Simulation summary

Task: estimate the r²SCAN shifted to the HSE06 gap result for Na$_3$Al(PO$_4$)$_2$ (space group C2/m).
Answer: onset of direct absorption at 1 per μm 7.92 eV, calculated onset above band gap 1.18 eV, onset of direct absorption at 10 per μm 8.83 eV, direct absorption at 589 nm 0.00 per μm and efficiency of an ideal solar cell 0.5 μm thick by direct absorption 0.0 %

Task: estimate the r²SCAN+rVV10 shifted to the HSE06 gap result for Re4Xe3O10F14 (space group P-1).
Answer: onset of direct absorption at 1 per μm 3.73 eV, calculated onset above band gap 0.48 eV, onset of direct absorption at 10 per μm 3.91 eV, direct absorption at 589 nm 0.00 per μm and efficiency of an ideal solar cell 0.5 μm thick by direct absorption 0.7 %